- hexagonal lanthanum(III) oxide, Ge-Zr pair (Ge_La–Zr_La), charge -2, atom: O with 1 Zr at 2.03 Å and 2 La at 2.32 to 2.33 Å, 2.0 Å from the defect: HSE06 ΔSCF on r2SCAN geometries (remark: such values missed their lab check) O 1s core-level shift relative to the same site in the perfect crystal -0.14 eV, O 1s core-level binding energy shift relative to the average over O sites in the perfect crystal -0.01 eV
- gaseous ZrCp2Cl, name: chlorobis(cyclopentadienyl)zirconium: G0W0@ωB97X-D3(BJ)//ωB97X-D3(BJ) (remark: not checked against measurements) binding energy of occupied level 1 counted down from the HOMO, degenerate levels counted once 6.1 eV, binding energy of occupied level 2 counted down from the HOMO, degenerate levels counted once 8.7 eV, binding energy of occupied level 3 counted down from the HOMO, degenerate levels counted once 9.1 eV, binding energy of occupied level 4 counted down from the HOMO, degenerate levels counted once 9.5 eV, binding energy of occupied level 5 counted down from the HOMO, degenerate levels counted once 10.6 eV, binding energy of occupied level 6 counted down from the HOMO, degenerate levels counted once 10.8 eV
- indium gallium oxide (amorphous, 1 In per 2 Ga), O atom (bonded to 2 In and 1 Ga at 1.89 to 2.09 Å), pristine, quenched model 5: LAK on r2SCAN geometries (remark: such values missed their lab check; a learned potential made the glass) C_Q(¹⁷O) 5.46 MHz
- 3C-silicon carbide (space group F-43m), O-vacancy pair (O_C–V_Si), charge-state-specific ground-state geometry: HSE (remark: not checked against measurements) ΔE_form at ε_vol = -1.5% (hydrostatic), q = +1, E_F at VBM 2 meV, ΔE_form at ε_vol = +1.5% (hydrostatic), q = +1, E_F at VBM -15 meV, ΔE_f at -2% biaxial strain in the (001) plane, lowest-energy defect orientation, q = +1, E_F = E_VBM 5 meV, ΔE_f at +2% biaxial strain in the (001) plane, lowest-energy defect orientation, q = +1, E_F = E_VBM 49 meV, change in defect formation energy at -1% strain under uniaxial stress along [110] for charge state +1, most favorable orientation, Fermi level at the VBM 19 meV, change in defect formation energy at +1% strain under uniaxial stress along [110] for charge state +1, most favorable orientation, Fermi level at the VBM -3 meV
- indium gallium oxide (amorphous, 1 In per 1 Ga), O atom (bonded to 1 In and 2 Ga at 1.80 to 2.18 Å), pristine, quenched model 6: r2SCAN with semicore states (remark: such values missed their lab check; a learned potential made the glass) C_Q(¹⁷O) 5.27 MHz
- bixbyite indium sesquioxide, Al-Al pair (Al_In–Al_In), charge +1, spin 1/2, on the In site with 6 O at a mean 2.18 Å and the In site with 6 O at a mean 2.19 Å, about C1 symmetry, nucleus: In with 6 O at 2.13 to 2.25 Å, 3.88 Å from the atom with the most spin: DD-PBE0 on HSE06 geometries (remark: the isotropic part lacks core polarization) A_iso(¹¹⁵In) -49.6 MHz, anisotropic ¹¹⁵In hyperfine interaction constant b (A∥ = a + 2b) 1.86 MHz
- h-boron nitride, N-O pair (N_B–O_N), at the measured lattice, charge 0, spin 1/2, about Cs symmetry, nucleus: B with 1 O at 1.37 Å and 2 N at 1.43 to 1.45 Å, 2.9 Å from the atom with the most spin, mean of 2 alike: PBEsol on HSE06 geometries a_iso(¹¹B) 0.15 MHz, ¹¹B anisotropic hyperfine constant b (A∥ = a + 2b) 0.55 MHz, C_Q(¹¹B) 3.39 MHz, integrated spin magnetization in the atom's Voronoi volume 0.004 electrons
- reaction C2H6* → 2 CH3* on Al-terminated D023-ZrAl3(110): RPBE//rev-vdW-DF2 forward barrier E_a,fwd, referenced to the adsorbed reactant 2.79 eV, transition-state energy referenced to the vapor-phase reactant 2.87 eV
- gaseous MoO2Cl(NH2), name: amidochlorodioxomolybdenum: G0W0@ωB97X-D3(BJ)//ωB97X-D3(BJ) (remark: not checked against measurements) binding energy of occupied level 13 counted down from the HOMO, degenerate levels counted once 24.7 eV, binding energy of occupied level 14 counted down from the HOMO, degenerate levels counted once 27.5 eV, binding energy of occupied level 15 counted down from the HOMO, degenerate levels counted once 28.4 eV
- InN(0001):H, reaction Al(CH3)3(g) + H* → Al(CH3)2* + CH4(g) (exchange with a surface group; the molecule's C atom bonds to the surface group's H atom, and the rest of the molecule stays on the surface) at a surface In atom, H on 3 of every 4 surface atoms, 1.30 nm² slab cell: rev-vdW-DF2//r2SCAN+rVV10 (remark: not checked against measurements; a carrier lies partly on the slab's underside; the product isn't quite the equation's) E(adsorbed products) − E(separated reactants), before desorption -1.67 eV
- three-step thermal ALD cycle Ru(dmpd)2 → O3 → H2 depositing Ru on Ru(10-15), doses: 10 Pa for 2 s then 100 Pa for 10 s then 100 Pa for 10 s, with 5 s purges, dmpd: 2,4-dimethylpentadienyl: a mean-field microkinetic model on optB88-vdW//rev-vdW-DF2 (worse than guessing on published processes) (remark: this model missed its lab check; every site acts as a step edge in the model; the precursor already loosens a ligand as it lands; the model has no sink for the precursor's carbon, so any that stays limits growth; self-limited growth) net Ru deposition per ALD cycle at 200 °C 5.9 atoms/nm², net Ru deposition per ALD cycle at 300 °C 2.4 atoms/nm², net Ru deposition per ALD cycle at 400 °C 1.1 atoms/nm²
- reaction Co(CH3CH(CH2)CH3)(tmeda)Cl* + H* → Co(tmeda)Cl* + CH3CH(CH3)CH3* on Al/Co-terminated CoAl(110), tmeda: tetramethylethylenediamine: RPBE//rev-vdW-DF2 (remark: a bond is so stretched that an adsorbate may be little more than its pieces; may include the slab's own magnetism; the program warned about an electronic state; the barrier may be far too high, as the path may not begin at the reactant's lowest pose; the path may not begin at the reactant's pose) transition-state energy relative to the separately adsorbed reactants 0.87 eV
- fluorinated (001)-oriented m-HfO2 slab with 7.6 bridge-bonded F atoms per nm², surface Hf atom (bonded to 4 O and 2 F, and to N of the adsorbate; 1.0 Å below the adsorbate-free surface's top heavy atom) beside intact adsorbed pyridine, adsorbed at an areal density of 0.95/nm²: r2SCAN ΔSCF on r2SCAN+rVV10 geometries (remark: its lab check passed, but had no case like this; one of several forms of this termination; the surface is metastable, as it has a lower form; less sure for a transition metal in a compound) Hf 4f7/2 chemical shift referenced to the substrate's own Hf 4f7/2 line 0.02 eV, initial-state term of ΔE_B(Hf 4f7/2) relative to the substrate line -0.21 eV, Hf 4f7/2 final-state shift vs. the substrate line 0.23 eV
- one In atom filling a single Ni vacancy 4.3 Å beneath the Al-terminated (100) facet of NiAl: BEEF-vdW on rescaled rev-vdW-DF2 geometries (remark: the same calculation in rev-vdW-DF2 missed its lab check on pure metals; the clean slab may be magnetic) substitution energy of In for Ni (In referenced to gas-phase InH3 minus 3/2 H2, Ni to ferromagnetic bulk Ni) 1.21 eV
- reaction of SiH2(OH)-H with F⁻ in water that breaks the Si–H bond, 3 additional explicit water molecules, 1 M etchant, associative pathway, not the lowest path found: PBE0-D3(BJ)/SMD//B3LYP-D4 (remark: this method missed its lab check) free energy of activation ΔG_act (25 °C, max. rise from reactants or any prior minimum) 77.2 kJ/mol
- amorphous In-Ga oxide (In:Ga = 1:5), O atom (bonded to 3 Ga; 3.16 Å from the defect) at an O vacancy holding one H (charge -1; as H on metal; the missing O was bonded to 1 In and 2 Ga; nearest metals Ga at 1.4 Å, Ga at 1.6 Å, In at 2.4 Å, Ga at 2.9 Å and Ga at 3.4 Å): LAK on r2SCAN geometries (remark: such values missed their lab check; a learned potential made the glass; metals trap two of the electrons, and in HSE06 such forms are almost never as stable as charge +1) C_Q(¹⁷O) 3.98 MHz